Calculated properties

Within r²SCAN, Li2Pt2B (P4/mbm) is found to have a formation energy of -0.64 eV per atom. Li₂TiVO₄ (P2/m, no. 10) was studied in r2SCAN+U, where its formation energy equals -2.69 eV per atom.